Task: estimate the r2SCAN result for He_i diffusion in diamond cubic Si (path: the lowest for long-range travel, charge 0) (remark: this method missed its lab check).
Answer: lowest eigenvalue of the saddle-point elastic dipole tensor relative to the orientation-averaged ground state (positive for lattice expansion) -3.1 eV, middle eigenvalue of ΔP = P_saddle − ⟨P_ground state⟩, with ⟨ ⟩ the average over orientations (positive for lattice expansion) 3.2 eV and max. principal value of the migration dipole tensor, transition state minus orientational average of the ground state (> 0 for expansion) 3.2 eV

Task: estimate the r²SCAN ΔSCF on r²SCAN+rVV10 geometries result for a C atom (bonded to 3 H and C; one of 2 alike) of intact adsorbed acetylacetone (enol) on clean Al(111) surface (adsorbed at a surface density of 0.91 × 10¹⁴ per cm²) (remark: not checked against measurements).
Answer: initial-state part of the C 1s shift (relative to C bonded to 3 H and C in gaseous Hacac, 1.50 Å from its heavy neighbour, after adding the adsorbate-free surface's work function) 0.23 eV

Task: estimate the r²SCAN+rVV10 result for antipolar orthorhombic (Pbca) HfO2 with Y on 12.5% of the cation sites and compensating vacancies on 3.12% of the O sites, with the dopants filling adjacent cation planes in turn, normal to the polar phase's a axis (Hf28Y4O62 cell at its equilibrium lattice parameters).
Answer: effective CN of Y 6.3, mean interatomic distance from Y to its bonded neighbors 2.264 Å, effective CN of Hf 6.6, mean interatomic distance from Hf to its bonded neighbors 2.128 Å, effective CN of O 3.4 and mean interatomic distance from O to its bonded neighbors 2.137 Å

Task: estimate the r²SCAN+rVV10 result for the reaction GaCH3(g) → GaCH3* (adsorption of a growth species) on GaN(000-1) surface with hydrogen adatoms (H adatoms at 0.75 per surface atom, 1.05 nm² cell) (remark: not checked against measurements).
Answer: adsorption energy E(surface + adsorbate) − E(surface) − E(free adsorbate) -1.35 eV

Task: estimate the r²SCAN+rVV10 result for one CO molecule in hydrogenated amorphous silicon nitride (SiN:H) with 20% H (modelled as Si44N62H26) (remark: not checked against measurements; the glass is a bond-switching model; for the intact gas, which may also react with the glass).
Answer: E(host + gas) − E(host) − E(free gas) at the most stable site (median of 5 cells) -0.04 eV and zero-point-corrected solution energy at the lowest-energy site (gas-phase reference, negative when bound, median over 5 cells) 0.00 eV

Q: What does r²SCAN with semicore states give for a Ga atom (bonded to 4 O at 1.83 to 1.90 Å) (the lower in coupling of 2 such) in a-In–Ga–Zn–O with cation ratio In:Ga:Zn = 1:1:2 (pristine structure from quench run 5) (remark: such values missed their lab check; a learned potential made the glass)?
A: The ⁷¹Ga quadrupole coupling constant (C_Q) is -15.0 MHz.

Task: estimate the r2SCAN result for an In atom (neighbours O at 2.07, 2.13, 2.19, 2.22, 2.25 and 2.36 Å; nearest metal Ga at 3.17 Å; 2.63 Å from the defect) at interstitial H (charge +1; as a hydroxyl; nearest metals Zn at 2.4 Å, In at 2.6 Å, In at 2.7 Å, In at 2.8 Å and In at 2.8 Å) in amorphous InGaZnO4 cooled from the melt at 3 K/ps (remark: such values missed their lab check, which had only other elements; a learned potential made the glass; the sign means little, as η is near 1).
Answer: QCC C_Q for In-115 -213 MHz and EFG asymmetry parameter η 0.93

Task: estimate the PBEsol ΔSCF on r²SCAN+rVV10 geometries result for an Al atom (in C3H9Al, which has no bond to the surface; bonded to 3 C) of the adsorbed product of the step O-SiMe3* + Al2Me6 → O-Al2Me5* + SiMe4 (earlier: SiMe3(NMe2) binds at O-H and loses NMe2 as HNMe2) on hydroxylated α-Al2O3(0001) surface with 15.3 bridging OH groups per nm² (adsorbed at a surface density of 0.73 × 10¹⁴ per cm²) (remark: its lab check passed, but had no case like this; its calibration, in a metal, may not carry over; the product may have lower forms).
Answer: binding energy Eb of the aluminum 2p3/2 level with respect to the vacuum level of the surface without adsorbates (calibrated to one measured line) 77.17 eV